DFT results

According to r²SCAN+rVV10, TlSnBrF$_2$ (Ima2) has a magnetic moment per atom of 0.0 μB/atom. According to r²SCAN, Rb$_2$Ti$_6$O$_{13}$ (C2/m) has a magnetic moment per atom of 0.0 μB/atom. According to derived from perturbation theory for the dielectric response (r²SCAN), TlNbOI4 (C2) has an in-plane birefringence of 0.596. According to r²SCAN, Ba$_4$AgPbP (I2$_1$2$_1$2$_1$) has an E$_{form}$ of -0.7 eV/atom.